Mg2P2Se6 (C2/m) / DFT (r2SCAN) / r²SCAN bandgap excluding SOC: 2.34 eV